- TlInS$_{2}$-III in No. 194: r2SCAN+rVV10 atomisation energy per atom 3.33 eV atom⁻¹